DFT results

At the r2SCAN+rVV10 level, Na2ZnSiSe3S (P1) shows a flatness of the equilibrium shape of 1.08, a share of the equilibrium shape on its main form of face of 24 % and a sphericity of the equilibrium shape of 0.88.

According to r2SCAN+U+rVV10, K2MoO4 (Fd-3m) has a flatness of the equilibrium shape of 1 and an elongation of the equilibrium shape of 1.

At the r2SCAN+rVV10 level, In4Nb3O6 (#187) shows a flatness of the equilibrium shape of 2.44, a share of the equilibrium shape on its main form of face of 49 %, a mean surface energy of the equilibrium shape of 0.92 J/m² and a sphericity of the equilibrium shape of 0.81.

According to r²SCAN, Ba2Cs2Nb2O10Ti (#38) has a flatness of the equilibrium shape of 7.89 and a share of the equilibrium shape on its main form of face of 82 %.

According to r²SCAN, K3O12W4 (#229) (remark: with most of the surface rearranged) has a flatness of the equilibrium shape of 1 and an elongation of the equilibrium shape of 1.

According to r2SCAN+U, KNaBaCu4O8 (Amm2) has a flatness of the equilibrium shape of 1.59, a share of the equilibrium shape on its main form of face of 84 %, a mean surface energy of the equilibrium shape of 0.44 J/m² and a formation energy of a 5 nm particle of -1.187 eV per atom.

According to r²SCAN, GeO4W (#198) has a flatness of the equilibrium shape of 1 and an elongation of the equilibrium shape of 1.

According to r²SCAN, B2CsTa8Te8 (#83) has a flatness of the equilibrium shape of 1 and an elongation of the equilibrium shape of 12.69.

According to GGA-PBEsol, indium tungstate (In2W3O12) (#198) (remark: with most of the surface rearranged) has a flatness of the equilibrium shape of 1 and an elongation of the equilibrium shape of 1.

According to r2SCAN+rVV10, GeS2Se2Sr2 (#40) has a flatness of the equilibrium shape of 1.05 and a mean surface energy of the equilibrium shape of 0.61 J/m².

According to r²SCAN, B8Hf3Hg2NPbSc3 (#156) has a flatness of the equilibrium shape of 5.06, a share of the equilibrium shape on its main form of face of 72 %, a mean surface energy of the equilibrium shape of 0.89 J/m² and a formation energy of a 5 nm particle of -0.782 eV per atom.

According to r²SCAN, As2CsGe4Ru8Si2Y3 (#123) has a flatness of the equilibrium shape of 5.09 and a formation energy of a 5 nm particle of -0.556 eV per atom.

At the r2SCAN+rVV10 level, Bi14CsNi14Te4Y16 (#6) shows a flatness of the equilibrium shape of 4.93, a share of the equilibrium shape on its main form of face of 73 %, a mean surface energy of the equilibrium shape of 0.48 J/m² and a formation energy of a 5 nm particle of -0.724 eV per atom.

At the r2SCAN+rVV10 level, Ag2Au21Ba4Cs2 (#12) shows a flatness of the equilibrium shape of 4.47, a share of the equilibrium shape on its main form of face of 69 %, a mean surface energy of the equilibrium shape of 0.37 J/m² and a formation energy of a 5 nm particle of -0.285 eV per atom.

At the r2SCAN+rVV10 level, Bi2C6In3TaZr6 (#10) shows a flatness of the equilibrium shape of 5.61, a share of the equilibrium shape on its main form of face of 76 % and a mean surface energy of the equilibrium shape of 0.58 J/m².

At the r²SCAN level, Li12SiCl16 (I-43m) (face: (1 0 0)) shows a flatness of the equilibrium shape of 1 and an elongation of the equilibrium shape of 1.

According to r2SCAN+rVV10, CuLaNa2Si5Sr3Zn4 (#160) has a flatness of the equilibrium shape of 4.57, a share of the equilibrium shape on its main form of face of 71 %, a mean surface energy of the equilibrium shape of 0.48 J/m² and a formation energy of a 5 nm particle of -0.304 eV per atom.

At the r²SCAN level, Cs2F6GaIn (#146) shows a flatness of the equilibrium shape of 1.

According to r²SCAN, C3O8Sc10 (#2) has a flatness of the equilibrium shape of 1.06, a share of the equilibrium shape on its main form of face of 30 %, a mean surface energy of the equilibrium shape of 1.25 J/m², a formation energy of a 5 nm particle of -2.629 eV per atom and a sphericity of the equilibrium shape of 0.84.

According to r²SCAN, Sc7Zr11HgB34Bi (P3m1) has a flatness of the equilibrium shape of 9.13.

At the r2SCAN+rVV10 level, aluminium phosphide (AlP) (#186) shows a flatness of the equilibrium shape of 1 and a mean surface energy of the equilibrium shape of 1.22 J/m².

At the r²SCAN level, CsO32RbSb2Te6Zn8 (#3) shows a flatness of the equilibrium shape of 1.06, a share of the equilibrium shape on its main form of face of 25 %, a mean surface energy of the equilibrium shape of 0.81 J/m² and a formation energy of a 5 nm particle of -1.298 eV per atom.

At the r2SCAN+rVV10 level, Ag2FeSe4Sn (#31) shows a flatness of the equilibrium shape of 1.49, a share of the equilibrium shape on its main form of face of 26 % and a mean surface energy of the equilibrium shape of 0.41 J/m².

At the r²SCAN level, O6Ra4Ti (#38) shows a flatness of the equilibrium shape of 1.62, a share of the equilibrium shape on its main form of face of 48 %, a mean surface energy of the equilibrium shape of 0.48 J/m² and a formation energy of a 5 nm particle of -2.810 eV per atom.

At the r2SCAN+rVV10 level, K3SbSe3S (R3c) shows a flatness of the equilibrium shape of 1 and a mean surface energy of the equilibrium shape of 0.35 J/m².

According to r2SCAN+rVV10, Cu2HgS2Se2Si (#5) has a flatness of the equilibrium shape of 1.22, a share of the equilibrium shape on its main form of face of 29 % and a mean surface energy of the equilibrium shape of 0.56 J/m².

According to r²SCAN, N31Ti29 (#2) has a flatness of the equilibrium shape of 1.02, a mean surface energy of the equilibrium shape of 1.54 J/m², a formation energy of a 5 nm particle of -1.777 eV per atom and a sphericity of the equilibrium shape of 0.82.

According to r²SCAN, TaSbO4F2 (C2) (remark: with most of the surface rearranged) has a flatness of the equilibrium shape of 1.54 and a mean surface energy of the equilibrium shape of 1.03 J/m².

At the r2SCAN+rVV10 level, GeO5Sr3 (#160) shows a flatness of the equilibrium shape of 1.

At the r2SCAN+rVV10 level, BrCu3FGaLa5Si4 (#160) shows a flatness of the equilibrium shape of 3.21, a share of the equilibrium shape on its main form of face of 64 %, a mean surface energy of the equilibrium shape of 0.68 J/m² and a formation energy of a 5 nm particle of -1.027 eV per atom.

According to r2SCAN+rVV10, SSe2Ta7 (#129) has a flatness of the equilibrium shape of 6.29 and a formation energy of a 5 nm particle of -0.368 eV per atom.

According to r²SCAN, B6Hf4In2N2PbTi3 (#156) has a flatness of the equilibrium shape of 9.86, a share of the equilibrium shape on its main form of face of 84 % and a mean surface energy of the equilibrium shape of 0.51 J/m².